We ran RPBE on a regular Si-Si bond near the SiO2/strained-Si0.5Ge0.5(001) interface (lattice-matched in plane to Si) (1.6 Å into the Si0.5Ge0.5 from interface 1, total charge 0, reaction: Si-Si + NH3 → Si-NH2 + H-Si) (remark: one path at one site in one model; an end point may not be fully relaxed; the start differs between HSE06 and r2SCAN; not checked against measurements) and found that its energy of the initial state relative to the neutral site alone and NH3 in the gas is 1.05 eV.